Calculated properties

Compound  Theory  Remark  S (undoped, τ ∝ 1/DOS, 600 K) [μV/K]  S (undoped, τ ∝ 1/DOS, 900 K) [μV/K]
wurtzite CdSe  r2SCAN + SOC  The undoped crystal's own electrons and holes change the coefficient by 10 μV/K or more up to 10¹⁸ per cm³ at 900 K, and the second set's often at heavier doping and lower temperature too. Those values hang on the gap, and on giving electrons and holes the same relaxation time. r2SCAN usually makes a gap too narrow. HSE06 gives these bands a gap of 1.45 eV  -852  -562